DFT results

Q: What does rev-vdW-DF2 give for Mo_2/CH₃–Si(111) (one CH₃ on each top-layer Si atom) (lowest-energy structure found, unreacted with the surface) (remark: the same calculation in r2SCAN+rVV10 missed its lab check; an atom lies within the surface; includes the cost of raising sunken adatoms to the surface; rests on an intact structure that is metastable against reacting with the surface)?
A: The cluster binding energy per atom vs. separated adatoms on the surface (positive = bound) is -0.13 eV and the dissociation energy for loss of one atom as an isolated adatom is -0.26 eV.